When H interstitial near the nitrided SiO2/4H-SiC interface on the polar faces (1.5 Å into the amorphous SiO2 from interface 1, the Si face, (0001), of 4H-SiC against nitrided SiO2, bonded to 1 C at charge +2, bonded to 1 C at charge -1) is calculated with HISS (remark: one site in one model; includes a wider rearrangement of the stack; the same calculation in HSE06 missed its lab check), the ε(0/-1) − E_VBM, 4H-SiC is 3.27 eV.